Within HSE06, the point defect Nb_Al in corundum (Al2O3) (charge 0, spin 1, about C3 symmetry, nucleus: Al with 6 O at 1.84 to 2.01 Å, 2.78 Å from the atom with the most spin) is found to have a quadrupole coupling constant CQ(²⁷Al) of 3.49 MHz, an EFG asymmetry parameter η of 0.00 and a Voronoi atomic spin population ρ of 0.001 electrons.
V_Al–Zn_Al in AlN (charge -1, spin 3/2, about Cs symmetry, nucleus: Al with 4 N at 1.83 to 1.90 Å, 3.86 Å from the atom with the most spin, mean of 2 alike) was studied in DD-PBE0 on HSE06 geometries, where its quadrupole coupling constant CQ(²⁷Al) equals -6.58 MHz and its Voronoi atomic spin population ρ equals 0.003 electrons.